Computed values

compound & case & functional & remark & result \\
\hline
silicon-I & Ge–Si complex (Ge$_{\mathrm{Si}}$–Si$_{\mathrm{i}}$), charge -1, spin 1/2, about Cs symmetry, nucleus: Si with 4 Si at 2.35 to 2.47 Å and 1 Ge at 2.53 Å, 2.53 Å from the atom with the most spin, mean of 2 alike & DD-PBE0 on HSE06 geometries & probably depends on the cell's size; sensitive to the k-mesh & net spin on the atom (in its Voronoi cell) 0.020 electrons \\
monoclinic hafnia & vacancy–H complex (v$_{\mathrm{O}}$–H$_{\mathrm{i}}$), charge -2, spin 1/2, on the O site with 4 Hf at a mean 2.20 Å, about C1 symmetry, nucleus: Hf with 1 H at 2.05 Å and 6 O at 2.06 to 2.28 Å, 3.22 Å from the atom with the most spin & PBEsol on HSE06 geometries & hardly checked against measurements for such a metal; the orbital term is left out, and may be large; the isotropic part lacks core polarization & isotropic ¹⁷⁷Hf hyperfine coupling a 18.1 MHz; axial ¹⁷⁷Hf hyperfine coupling b (A∥ = a + 2b) 3.43 MHz \\
gas-phase dissociative ionization e⁻ + Co(EtCp) → Co⁺ + EtCp + 2 e⁻ & - & CCSD(T)//ωB97X-D3(BJ) & not checked against measurements; a large triples correction & thermochemical threshold energy at 0 K 10.76 eV \\
α-cristobalite SiO$_2$(101) surface with a single-silanol density of 4.9 nm⁻² & reaction O-SiH(NMe2)2* + O3 → O-SiH(NMe2)(NMeCH2-OOOH)* (oxidant's insertion; following O-H* + SiH(NMe2)3 → O-SiH(NMe2)2* + HNMe2; the grafted Si is bonded to one O of the surface), periodic surface cell, 1.63 nm² & ωB97M-V//r2SCAN+rVV10 & not checked against measurements; a higher saddle may lie on the way; one determinant describes ozone poorly; the saddle covers only a later part of the step; the saddle may be that of another motion & activation barrier (from the start of the path) -0.07 eV; transition-state energy (relative to the separated reactants) -1.66 eV; reverse barrier 0.95 eV; overall barrier (largest rise from any state to a later one) 0.00 eV \\